1. LuAlO3 [R32]: revPBE computed minimum direct energy gap 4.527 eV
2. GeBi2Sb2Te7 [P3m1], +1.5% biaxial strain in the (0001) plane: rev-vdW-DF2 computed minimum direct energy gap 0.185 eV